Computed values

We ran HSEsol on AgCu2 (P3112) and found that its mean density of states in a window of roughly ±0.2 eV centred on EF is 0.194 states/eV per atom.